First-principles data

Calculations on ZrFePH [P4/nmm] with r2SCAN yield a nearest-neighbour bond length d(Zr–H) of 2.14 Å and a nearest-neighbour bond length d(Fe–P) of 2.18 Å.
With r2SCAN, we obtain for Sn2Au4K [I-4c2, #120] an Au–Au nearest-neighbor distance of 2.74 Å, a nearest-neighbour bond length d(Au–Sn) of 2.75 Å and a nearest-neighbour bond length d(K–Au) of 3.37 Å.
Calculations on Cd2SrO3 [Immm, #71] with r2SCAN yield a nearest-neighbour bond length d(Cd–O) of 2.31 Å and a nearest-neighbour bond length d(Sr–O) of 2.47 Å.
Calculations on Zn2SrBa2P4 [C2/m, #12] with r2SCAN+rVV10 yield a P–P nearest-neighbor distance of 2.26 Å, a nearest-neighbour bond length d(Zn–P) of 2.49 Å, a nearest-neighbour bond length d(Sr–P) of 3.02 Å and a nearest-neighbour bond length d(Ba–P) of 3.27 Å.